crystal; space group; system; theory; remark; result
Ra2AuInO4; P4/mmm; (110) plane strained biaxially by +0.75%; HSE06; without LO-TO splitting; top zone-centre optical mode 626 cm-1
ScAgO2; P63/mmc; at 12 GPa; evGW0@r²SCAN; -; theoretical smallest direct gap 4.201 eV